At the PBE level, antifluorite Be₂C (-1.5% uniaxial strain along [111]) shows a calculated Eg^dir of 3.987 eV.